Computed values

| compound | theory | remark | log10 of the forward rate constant in s⁻¹ (200 °C) | log10 of the forward rate constant in s⁻¹ (300 °C) | log10 of the forward rate constant in s⁻¹ (400 °C) | log10 of the backward rate constant in s⁻¹ (300 °C, per site at unit coverages) |
|---|---|---|---|---|---|---|
| H-transfer step from adsorbed CH3C(CH)O to the Ru(10-15) surface, CH3C(CH)O* → CH3C(C)O* + H* | harmonic transition-state theory on rev-vdW-DF2 | this method missed its lab check on barriers | 13.0 | 13.1 | 13.1 | 4.7 |